At the LDA level, t-phase HfO2 (P42/nmc) with 18.8% Lu (cation-site basis) and 4.69% compensating O vacancies (O-site basis) (zero external stress, random alloy modelled by one Hf26Lu6O61 SQS) (remark: not checked against measurements; the tetragonal cell is distorted, and is tetragonal only on average; nearer to cubic than to tetragonal) shows a pseudocubic lattice parameter, shortest axis of 5.047 Å, an intermediate axis length of the pseudocubic unit cell of 5.051 Å and a longest pseudocubic axis of 5.051 Å.
According to r2SCAN+rVV10, monoclinic Hf0.5Zr0.5O2 (P21/c) alloyed with Ti at 6.25% of the metal sites (in-plane cell vectors of the polar phase's (111) plane scaled by +2% biaxial strain, own orientation of lowest energy, one special quasi-random Hf15Zr15Ti2O64 cell) (remark: not checked against measurements) has a pseudocubic lattice parameter, shortest axis of 4.936 Å, an intermediate axis length of the pseudocubic unit cell of 5.103 Å and a longest pseudocubic axis of 5.301 Å.
According to r2SCAN, monoclinic ZrO2 (P21/c) alloyed with Si at 6.25% of the metal sites (in-plane cell vectors of the polar phase's (001) plane scaled by +1% biaxial strain, own orientation of lowest energy, one special quasi-random Zr30Si2O64 cell) (remark: not checked against measurements) has a pseudocubic lattice parameter, shortest axis of 5.110 Å, an intermediate axis length of the pseudocubic unit cell of 5.205 Å and a longest pseudocubic axis of 5.382 Å.
According to HSE06, tetragonal (P42/nmc) ZrO2 with Y on 3.12% of the cation sites and F on 1.56% of the anion sites (stress-free, one quasi-random Zr31YO63F cell) (remark: not checked against measurements) has a pseudocubic lattice parameter, shortest axis of 5.085 Å, an intermediate axis length of the pseudocubic unit cell of 5.085 Å and a longest pseudocubic axis of 5.210 Å.